Simulation summary

CH3N(CH3)CH2CHNCH3 adsorbed on Al-terminated NiAl(100) / rev-vdW-DF2 (remark: this method missed its lab check) / adsorption energy, with more negative values meaning stronger binding -3.45 eV / ΔE_form with CH4, NH3 and H2 gases as the energy reference 2.55 eV
α-cristobalite SiO2(101) with 4.9 single silanols per nm², reaction O-Cu(dmap)* + HCOOH → O-Cu(O2CH)* + Hdmap (co-reactant's ligand exchange; following O-H* + Cu(dmap)2 → O-Cu(dmap)* + Hdmap; the grafted Cu is bonded to one O and one OH of the surface; dmap = 1-dimethylamino-2-propoxo), 1.63 nm² cell / HSE06-D3(BJ)//r2SCAN+rVV10 (remark: not checked against measurements; the reference surface relaxed to a lower form) / reactant adsorption energy (negative if bound) -0.89 eV / reaction energy ΔE, separated reactants → separated products, at the most favorable site found 0.80 eV